| formula | symmetry | system | method | remark | result |
|---|---|---|---|---|---|
| Cs2ZrF6 | P-3m1, no. 164 | Sc on the Zr site | HSE06 | further charges may be stable | transition level above valence band (0/-1) 2.12 eV; transition level below conduction band (0/-1) 7.10 eV |
| SiC | P63mc | Zn migration by the interstitial mechanism, 4H, charge +2 | r²SCAN | - | migration barrier (within the (0 0 1) plane) 1.33 eV; upper bound on the migration barrier (in all three dimensions) 1.84 eV |
| Tb3Cu3Sb4 | I-43d | (211) surface, ending in Sb over Tb, from the bulk band edges | HSE06 | 4f levels left out | electron affinity 3.72 eV |
| scheelite CaWO4 | - | Li on the Ca site | r²SCAN with HSE06 band edges | - | zero phonon line (electron capture at charge 0) 4.69 eV; relaxation energy (electron capture at charge 0) 1.13 eV; mean phonon energy (electron capture at charge 0) 64 meV; lower bound on the Huang Rhys factor (electron capture at charge 0) 17.6; classical barrier to nonradiative capture (electron capture at charge 0) 2.80 eV; emission peak if radiative (electron capture at charge 0) 3.56 eV |